Calculated properties

cyclo[CH<sub>2</sub>CH<sub>2</sub>CH<sub>2</sub>CHCHCH]/tetragonal MoSi<sub>2</sub>(112) (Si-terminated) was studied in rev-vdW-DF2 (remark: this method missed its lab check), where its formation energy w.r.t. CH<sub>4</sub>(g) + H<sub>2</sub>(g) equals 4.30 eV.
NH2 adsorbed on Mo(110) precovered with 1.7 PhEt per nm² (1.75 nm² cell, PhEt: ethylbenzene) was studied in optB88-vdW//rev-vdW-DF2 (remark: the same calculation in rev-vdW-DF2 missed its lab check on clean surfaces; the search may have missed a lower arrangement of the layer), where its formation energy w.r.t. NH<sub>3</sub>(g) + H<sub>2</sub>(g) equals -1.15 eV.
Within r²SCAN+rVV10//rev-vdW-DF2, NH<sub>2</sub> adsorbed on the Ir (111) facet (remark: the same calculation in rev-vdW-DF2 missed its lab check) is found to have a formation energy w.r.t. NH<sub>3</sub>(g) + H<sub>2</sub>(g) of -0.61 eV.
CH<sub>3</sub>CO adsorbed on the Ru (10-11) facet was studied in optB88-vdW//rev-vdW-DF2 (remark: the same calculation in rev-vdW-DF2 missed its lab check), where its E<sub>form</sub> (ref. CH<sub>4</sub>(g), H<sub>2</sub>O(g), H<sub>2</sub>(g)) equals 0.86 eV.
N on O's site in amorphous InGaZnO4 (cooled at 270 K/ps) (at an O site originally bonded to Ga at 1.90 Å, Zn at 1.98 Å, Zn at 2.05 Å, In at 2.19 Å, Fermi level at the conduction band minimum, against ½N2 and ½O2) was studied in HISS (remark: a learned potential made the glass; not checked against measurements, and a related check on crystals missed; a single hole may be bound too weakly; one site in one model), where its formation energy in charge state 0 equals 4.89 eV.
a single F-for-O substitution in an amorphous oxide with cation composition In:Ga:Zn = 3:2:1 (at an O site originally bonded to Ga at 1.82 Å, Zn at 1.88 Å, In at 2.14 Å, Fermi level at the conduction band minimum, against ½F2 and ½O2) was studied in HSE06 hybrid DFT (remark: a learned potential made the glass; not checked against measurements; one site in one model), where its formation energy in charge state +1 equals -0.95 eV and its formation energy in charge state -1 equals 0.79 eV.
interstitial H near the interface of amorphous HfO2 on amorphous Al2O3 (0.8 Å into the amorphous Al2O3 from interface 2, bonded to 1 O at charge +1, bonded to 2 Hf at charge -1, Fermi level at the VBM of amorphous HfO2, against H2 molecules) was studied in HSE06 hybrid DFT (remark: one site in one model; the H stays a proton, with its electrons on the stack's own atoms; a charge may be bound only by the small cell; not checked against measurements), where its defect formation energy in charge state 0 equals 1.99 eV.
Within r²SCAN+rVV10//rev-vdW-DF2, HCO adsorbed on the TiSi<sub>2</sub> (131) facet terminated by silicon and titanium (C54 structure, a axis shortest, c axis longest) (remark: the same calculation in rev-vdW-DF2 missed its lab check) is found to have an E<sub>form</sub> (ref. CH<sub>4</sub>(g), H<sub>2</sub>O(g), H<sub>2</sub>(g)) of 0.55 eV.
CH2CHC adsorbed on Ni/Si-terminated NiSi(111) was studied in rev-vdW-DF2 (remark: this method missed its lab check), where its formation energy w.r.t. CH<sub>4</sub>(g) + H<sub>2</sub>(g) equals 2.93 eV.
Within optB88-vdW//rev-vdW-DF2, Rh(PF3)3 adsorbed on Si-terminated MnP-type RhSi(011) (axes b < a < c) (remark: the same calculation in rev-vdW-DF2 missed its lab check) is found to have an energy of formation from Rh(s), HF(g), PH<sub>3</sub>(g) and H<sub>2</sub>(g) of -8.38 eV.
Within r2SCAN meta-GGA, a single F-for-O substitution in an amorphous oxide with cation composition In:Ga:Zn = 1:3:6 (at an O site originally bonded to Ga at 1.85 Å, Zn at 1.96 Å, Zn at 2.05 Å, In at 2.63 Å, Fermi level at the conduction band minimum, against ½F2 and ½O2) (remark: a learned potential made the glass; not checked against measurements; one site in one model) is found to have a formation energy in charge state +1 of -0.69 eV and a formation energy in charge state -1 of 0.51 eV.
an interstitial O2 molecule in amorphous In-Zn oxide (In:Zn = 2:1) (at a site beside a void where it rests at charge 0 as a triplet O2 molecule, with O bonded to no metal, and O bonded to no metal, Fermi level at the conduction band minimum, against O2 gas) was studied in DD-PBE0 (remark: a learned potential made the glass; not checked against measurements, and a related check on crystals missed; without dispersion; one site in one model), where its formation energy in charge state 0 equals 1.55 eV, its formation energy in charge state -1 equals 0.46 eV and its formation energy in charge state -2 equals -0.03 eV.
Within r²SCAN+rVV10//rev-vdW-DF2, CH2NCH2 adsorbed on Mo/N-terminated β-Mo2N(001) (remark: the same calculation in rev-vdW-DF2 missed its lab check; the program warned about an electronic state) is found to have an E<sub>form</sub> (ref. CH<sub>4</sub>(g), NH<sub>3</sub>(g), H<sub>2</sub>(g)) of 1.16 eV.
Within HSE06 hybrid DFT, the F_O defect in a-Ga-Zn-O (Ga/Zn = 1/5) (at an O site originally bonded to Ga at 1.80 Å, Ga at 1.82 Å, Zn at 1.96 Å, Fermi level at the conduction band minimum, against ½F2 and ½O2) (remark: a learned potential made the glass; not checked against measurements; one site in one model; the ion has left its site, so it's more like an interstitial near a neutral vacancy) is found to have a formation energy in charge state -1 of 0.43 eV.
an O vacancy near the o-Hf<sub>0.5</sub>Zr<sub>0.5</sub>O<sub>2</sub>(100)/a-SiO<sub>2</sub> interface (1.9 Å into the amorphous SiO2 from interface 1, at a site bonded to 2 Si, Fermi level at the VBM of orthorhombic Hf0.5Zr0.5O2, against O2 molecules) was studied in HSE06 hybrid DFT (remark: one site in one model; the defect moves or rebonds away from this site; a nearby site is lower; a lower state of another sort isn't counted; not converged with the cell's size; not checked against measurements), where its defect formation energy in charge state +2 equals 0.01 eV.
Within RPBE//rev-vdW-DF2, B2 adsorbate on Al<sub>3</sub>Ta(110), Al-terminated (remark: the same calculation in rev-vdW-DF2 missed its lab check) is found to have a formation energy w.r.t. BH<sub>3</sub>(g) + H<sub>2</sub>(g) of -0.18 eV.